DFT results

[PET-MAD-S 1.6 (machine-learned potential)] ordered HgS0.4Se0.4Te0.2 in R3m: bulk modulus = 46 GPa
[r²SCAN] stannite Cu2HgSiTe4 in I-42m (remark: doubtful): mean lattice thermal conductivity at 300 K = 2.689 W/(m K), lattice thermal conductivity across the c axis at 300 K = 2.885 W/(m K), mean lattice thermal conductivity at 300 K with a single isotope of each element = 2.719 W/(m K)
[r²SCAN] aluminium thiophosphate in I-4, -1% equibiaxial strain in (001): energy relative to the unstrained cell = 0.399 meV/atom, mean in-plane stress, positive in tension = -0.251 GPa
[GGA-PBEsol] LuVN2 in P63/mmc: shear modulus (Hill average) = 174.3 GPa, Young's modulus (Hill average) = 425.5 GPa, elastic constant C11 = 462.4 GPa, elastic constant C12 = 143.0 GPa, elastic constant C13 = 127.4 GPa, elastic constant C33 = 569.2 GPa
[r²SCAN] Cs2SrMg2S4 (cesium strontium magnesium sulfide) in C2/m, (001) biaxial strain, ε_∥ = +1.6%, ε_⊥ = 0: theoretical band gap = 3.19 eV
[r²SCAN] ordered AgCl0.75Br0.25 in I-42m, under uniaxial strain of +1.5% in the [001] direction, other dimensions fixed: mean distance to the nearest neighbour = 2.619 Å, shortest distance from Ag to its first shell of neighbours = 2.605 Å, longest distance from Ag to its first shell of neighbours = 2.713 Å
[r2SCAN+SOC] intermetallic TaPt in P4/mmm: density of states within about 0.4 eV of the Fermi level = 0.532 states/eV per atom
[r²SCAN] Mo2Si (molybdenum silicide) in I4/mcm: resistivity from phonons at 300 K (in the basal plane) = 51.55 μΩ cm, resistivity from phonons at 300 K (along c) = 21.88 μΩ cm, electron-phonon coupling constant λ = 0.684, electrons' mean free path at 300 K = 3.016 nm
[LDA] LiY2C3O9F in P-6m2: energy of formation = -2.67 eV/atom
[HSE06] BaMgSe2 (barium magnesium selenide) in Cmcm: theoretical band gap = 2.84 eV
[PBE0+SOC] magnesium selenate in I-4, +0.75% equibiaxial strain in (001): theoretical smallest direct gap = 7.062 eV
[r²SCAN] Ag2HgGeTeSSe2 in P1: energy of formation = -0.22 eV/atom
[r²SCAN] AuSbTe in C2/c: energy of formation = -0.13 eV/atom
[r²SCAN] ordered Sn0.5Ge0.5 in C2/m, at 4 GPa: lowest optical phonon at the zone centre (negative if imaginary) = 39.84 cm⁻¹
[PET-OMat-S (machine-learned potential)] In2AlAsSb2 in P3m1, +2% biaxial strain in the (0001) plane: energy relative to the unstrained cell = 7.044 meV/atom, mean in-plane stress, positive in tension = 1.711 GPa
[r²SCAN] intermetallic YTi2Al6 in P6/mmm: density of states within about 0.2 eV of the Fermi level = 0.476 states/eV per atom
[PET-OMAD-S (machine-learned potential)] MgAg2GeSe4 in I-42m: volume = 25.3 Å³/atom
[HSE06] Ba4AsBr2Cl3 in Imm2: highest zone-centre vibration of the computed cell = 162.6 cm⁻¹, energy of mixing from Ba4AsBr5 and Ba4AsCl5 in the Immm structure = 7.202 meV/atom
[r²SCAN] SrAl2 in I41/amd: density of states within about 0.2 eV of the Fermi level = 0.595 states/eV per atom, Drude plasma energy (mean over directions) = 3.949 eV, Drude plasma energy (in the basal plane) = 4.345 eV, Drude plasma energy (along c) = 3.005 eV, resistivity times mean free path, ρλ (mean over directions) = 16.54 10⁻¹⁶ Ω m², resistivity times mean free path, ρλ (in the basal plane) = 13.50 10⁻¹⁶ Ω m²
[r²SCAN] ordered In0.2Ga0.8P0.4As0.6 in R3m, -2.4% equibiaxial strain in (0001): lowest optical phonon at the zone centre (negative if imaginary) = 42.96 cm⁻¹
[LDA] NaGeCl3 in R3c, +1.5% biaxial strain in the (0001) plane: theoretical smallest direct gap = 3.837 eV
[GGA-PBEsol] SnSi3Ge2N8 in Pm: bulk modulus = 154 GPa
[GGA-PBEsol] HfZrTi2N4 in Pmm2: bulk modulus = 276 GPa
[MS-PBEl] ordered Na0.5Li0.5CsS in C2/m: volume = 36.2 Å³/atom